{"formula": "H-covered Si(001)-2×1 with rebonded SB steps", "case": "reaction SiCl2(g) + H* → SiHCl2* (insertion in a surface bond) at a surface Si atom that is rebonded to a step, 4.73 nm² supercell", "xc": "transition-state theory on HSE06-D3(BJ)//r²SCAN+rVV10", "remark": "not checked against measurements", "log rate (base 10, s⁻¹ per free site) with the gas at 1 Torr as the initial state, at 400 °C": 2.2, "log rate (base 10, s⁻¹ per free site) with the gas at 1 Torr as the initial state, at 600 °C": 2.1, "log rate (base 10, s⁻¹ per free site) with the gas at 1 Torr as the initial state, at 800 °C": 2.1, "log rate (base 10, s⁻¹ per free site) with the gas at 1 Torr as the initial state, at 1000 °C": 2.1, "log10(k/s⁻¹) from the adsorbed state at 400 °C": 6.1, "log10(k/s⁻¹) from the adsorbed state at 600 °C": 7.5}
{"formula": "2×1-reconstructed clean Ge(001)", "case": "reaction C2H2(g) → C2H2* (addition to dangling bonds; one C atom bonds to each site) at the two atoms of one dimer (bare Ge and bare Ge), 2.56 nm² supercell", "xc": "transition-state theory on rev-vdW-DF2//r²SCAN+rVV10", "remark": "r2SCAN+rVV10 missed its lab check on barriers", "log rate (base 10, s⁻¹ per free site) with the gas at 1 Torr as the initial state, at 300 °C": 4.2, "log rate (base 10, s⁻¹ per free site) with the gas at 1 Torr as the initial state, at 400 °C": 4.0, "log rate (base 10, s⁻¹ per free site) with the gas at 1 Torr as the initial state, at 500 °C": 3.8, "log10(k/s⁻¹) from the adsorbed state at 300 °C": 10.2, "log10(k/s⁻¹) from the adsorbed state at 400 °C": 10.5, "log10(k/s⁻¹) from the adsorbed state at 500 °C": 10.7}
{"formula": "Cl/Si(001)-(2×1) with one subsurface Ge atom under the active site", "case": "reaction GeH4(g) + Cl* → H* + GeH3Cl(g) (exchange with a surface group; the two bonds swap partners) at a surface Si atom, 2.36 nm² supercell", "xc": "transition-state theory on RPBE//r²SCAN+rVV10", "remark": "not checked against measurements", "log rate (base 10, s⁻¹ per free site) with the gas at 1 Torr as the initial state, at 400 °C": -13.9, "log rate (base 10, s⁻¹ per free site) with the gas at 1 Torr as the initial state, at 600 °C": -10.0, "log rate (base 10, s⁻¹ per free site) with the gas at 1 Torr as the initial state, at 800 °C": -7.5, "log rate (base 10, s⁻¹ per free site) with the gas at 1 Torr as the initial state, at 1000 °C": -5.7}
{"formula": "amorphous SiO2 with a surface OH concentration of 4.1 per nm²", "case": "reaction O-Si(SiCl3)Cl2* + H2O → O-Si(SiCl3)Cl(OH)* + HCl (co-reactant's ligand exchange; following O-H* + Si2Cl6 → O-Si(SiCl3)Cl2* + HCl; the grafted Si is bonded to one O of the surface; SiCl3 = trichlorosilyl), 1.45 nm² supercell", "xc": "transition-state theory on HSE06-D3(BJ)//r²SCAN+rVV10", "remark": "r2SCAN+rVV10 missed its lab check on barriers; a higher saddle may lie on the way; one patch of a glass that a learned potential made", "log rate (base 10, s⁻¹ per free site) with the gas at 1 Torr as the initial state, at 100 °C": -1.2, "log rate (base 10, s⁻¹ per free site) with the gas at 1 Torr as the initial state, at 200 °C": -0.8, "log rate (base 10, s⁻¹ per free site) with the gas at 1 Torr as the initial state, at 300 °C": -0.5, "log rate (base 10, s⁻¹ per free site) with the gas at 1 Torr as the initial state, at 400 °C": -0.3, "log10(k/s⁻¹) from the adsorbed state at 100 °C": 3.7, "log10(k/s⁻¹) from the adsorbed state at 200 °C": 5.2}
{"formula": "(01-12) face of α-AlF3 after addition of one AlF3 formula unit", "case": "ligand transfer F* + SiCl4 → Cl* + SiFCl3, which hands Cl to the added Al atom (originally bonded to 5 F; already with 1 Cl in place of as many F), 1.92 nm² supercell", "xc": "transition-state theory on r²SCAN+rVV10", "remark": "this method missed its lab check on barriers; a lower path may exist; the barrier may be largely the molecule's release from another site", "lg(r/s⁻¹) per free surface site at 150 °C, starting from the gas at a pressure of 1 Torr": -6.3, "lg(r/s⁻¹) per free surface site at 250 °C, starting from the gas at a pressure of 1 Torr": -4.8, "lg(r/s⁻¹) per free surface site at 350 °C, starting from the gas at a pressure of 1 Torr": -3.7, "log10(k/s⁻¹) from the adsorbed state at 150 °C": -1.9, "log10(k/s⁻¹) from the adsorbed state at 250 °C": 0.9, "log10(k/s⁻¹) from the adsorbed state at 350 °C": 2.8}